Simulation summary

Within HSE06 hybrid DFT, a Cs<sub>2</sub>SnCl<sub>2</sub>At<sub>2</sub>(100) slab [I4/mmm] (13.9 Å slab) is found to have a γ<sub>surf</sub> of 0.1 J/m2.
Within HSEsol, the (11-20) surface of CaAu3Zn3 [P63/m] (8.3 Å film) (remark: doubtful: it includes the strain energy of another functional's geometry) is found to have a γ<sub>surf</sub> of 1.0 J/m2.
A (11-20) slab of strontium gold phosphide SrAuP [P-6m2] (6.4 Å slab) was studied in DFT (PBEsol), where its γ<sub>surf</sub> equals 0.9 J/m2.
The (010) surface of In2PSb [P21/m] (11.0 Å film) was studied in BEEF-vdW (remark: doubtful: it includes the strain energy of another functional's geometry), where its γ<sub>surf</sub> equals 0.4 J/m2.
A (10-10) slab of manganese platinum fluoride MnPtF<sub>6</sub> [R-3] (4.5 Å slab) was studied in r2SCAN+rVV10 (remark: not the ground state; doubtful: it includes the strain energy of another functional's geometry), where its γ<sub>surf</sub> equals 0.5 J/m2.
an intermetallic ScPd(001) slab [Cmcm] (8.9 Å slab) was studied in r2SCAN meta-GGA, where its γ<sub>surf</sub> equals 1.5 J/m2.
Within HSE06 hybrid DFT, an intermetallic LaPtPdGa<sub>2</sub>(100) slab [P4/nmm] (4.3 Å slab) (remark: doubtful: it includes the strain energy of another functional's geometry) is found to have a γ<sub>surf</sub> of 1.2 J/m2.
Within WC, an intermetallic Mo<sub>2</sub>PtPd<sub>6</sub>(100) slab [C2/m] (11.0 Å slab) (remark: doubtful: it includes the strain energy of another functional's geometry) is found to have a γ<sub>surf</sub> of 2.1 J/m2.
Within BEEF-vdW, an intermetallic PtAg<sub>3</sub>(010) slab [C2/m] (8.5 Å slab) (remark: doubtful: it includes the strain energy of another functional's geometry) is found to have a γ<sub>surf</sub> of 1.0 J/m2.
Within EAM (force field), an intermetallic Ti<sub>2</sub>CoPd(110) slab [P4/mmm] (4.0 Å slab) is found to have a γ<sub>surf</sub> of 1.6 J/m2.
a Ga<sub>2</sub>Al<sub>3</sub>As<sub>3</sub>Sb<sub>2</sub>(100) slab [Imm2] (4.1 Å slab) was studied in HSE06 hybrid DFT, where its γ<sub>surf</sub> equals 0.5 J/m2.
Within HSE06 hybrid DFT, an intermetallic NbWMo<sub>2</sub>(110) slab [F-43m] (6.7 Å slab) (remark: doubtful: it includes the strain energy of another functional's geometry) is found to have a γ<sub>surf</sub> of 3.4 J/m2.
a LuHOSe(100) slab [P2<sub>1</sub>/m] (15.2 Å slab) was studied in MACE-MPA-0 (machine-learned potential), where its γ<sub>surf</sub> equals 0.5 J/m2.
an intermetallic NbNi<sub>2</sub>Al(110) slab [P4/mmm] (17.6 Å slab) was studied in DFT (PBEsol), where its γ<sub>surf</sub> equals 2.2 J/m2.
The (110) surface of Co4Pt5Zn [P4/mmm] (5.7 Å film) was studied in HSE06 hybrid DFT (remark: doubtful: it includes the strain energy of another functional's geometry), where its γ<sub>surf</sub> equals 1.8 J/m2.
The (110) surface of CoSn4 [Ccce] (5.4 Å film) was studied in DFT-LDA (remark: doubtful: it includes the strain energy of another functional's geometry), where its γ<sub>surf</sub> equals 0.6 J/m2.
A (100) slab of scandium boride ScB<sub>4</sub> [P4/mbm] (13.8 Å slab) was studied in SevenNet-0 (machine-learned potential), where its γ<sub>surf</sub> equals 2.0 J/m2.
Within r2SCAN+D3(BJ)-ATM, a (001) slab of lanthanum bismuth oxide LaBiO<sub>4</sub> [C2/c] (6.2 Å slab) is found to have a γ<sub>surf</sub> of 1.2 J/m2.
an intermetallic Au<sub>2</sub>Ag<sub>12</sub>In<sub>5</sub>(010) slab [C2/m] (7.7 Å slab) was studied in HSE06 hybrid DFT (remark: doubtful: it includes the strain energy of another functional's geometry), where its γ<sub>surf</sub> equals 0.7 J/m2.
a Pb<sub>3</sub>ZnSTe<sub>3</sub>(110) slab [Amm2] (10.3 Å slab) was studied in HSE06 hybrid DFT, where its γ<sub>surf</sub> equals 0.3 J/m2.
Within r2SCAN meta-GGA, the (110) surface of Tl2Se5 [C2/m] (12.3 Å film) is found to have a γ<sub>surf</sub> of 0.1 J/m2.
Within DFT (PBEsol), an intermetallic Y<sub>2</sub>Au<sub>2</sub>Sn(100) slab [P4<sub>2</sub>/mnm] (11.7 Å slab) is found to have a γ<sub>surf</sub> of 1.4 J/m2.
Within r2SCAN+rVV10, a (010) slab of gold cobalt sulfide AuCoS<sub>2</sub> [P2/c] (9.9 Å slab) is found to have a γ<sub>surf</sub> of 0.9 J/m2.
an Ag<sub>3</sub>Br<sub>2</sub>Cl<sub>2</sub>(110) slab [P-1] (9.2 Å slab) was studied in DFT (PBEsol), where its γ<sub>surf</sub> equals 0.2 J/m2.